monoclinic HfO₂, Ti_Hf–Ba_Hf center, charge -1, spin 1/2, about C1 symmetry, nucleus: Hf with 7 O at 2.01 to 2.32 Å, 2.11 Å from the atom with the most spin
functional: hybrid DFT (HSE06)
remark: this charge is never the stable one; the isotropic part lacks core polarization
¹⁷⁷Hf principal hyperfine coupling constant (smallest in magnitude): -12.9 MHz
intermediate-magnitude principal value of the ¹⁷⁷Hf hyperfine tensor: -13.9 MHz
¹⁷⁷Hf principal hyperfine coupling constant (largest in magnitude): -15.0 MHz

ordered Hf₀.₅Zr₀.₅O₂ in Pc, Oᵢ–W_Hf center, polar orthorhombic phase, Hf and Zr in alternate (001) planes, charge +1, spin 1/2, about C1 symmetry, nucleus: Hf with 7 O at 2.02 to 2.25 Å, 3.14 Å from the atom with the most spin
functional: hybrid DFT (HSE06)
remark: hardly checked against measurements for such a metal; this charge is never the stable one; the isotropic part lacks core polarization
¹⁷⁷Hf principal hyperfine coupling constant (smallest in magnitude): -3.15 MHz
intermediate-magnitude principal value of the ¹⁷⁷Hf hyperfine tensor: -3.36 MHz
¹⁷⁷Hf principal hyperfine coupling constant (largest in magnitude): -3.67 MHz

HfO₄Si in I4₁/amd, V_O–F_O center, charge 0, spin 1/2, about Cs symmetry, nucleus: Hf with 6 O at 2.09 to 2.26 Å and 1 F at 2.27 Å, 3.05 Å from the atom with the most spin
functional: hybrid DFT (HSE06)
remark: hardly checked against measurements for such a metal; this charge is never the stable one; the orbital term is left out, and may be large; the isotropic part lacks core polarization
¹⁷⁷Hf principal hyperfine coupling constant (smallest in magnitude): 120 MHz
intermediate-magnitude principal value of the ¹⁷⁷Hf hyperfine tensor: 121 MHz
¹⁷⁷Hf principal hyperfine coupling constant (largest in magnitude): 147 MHz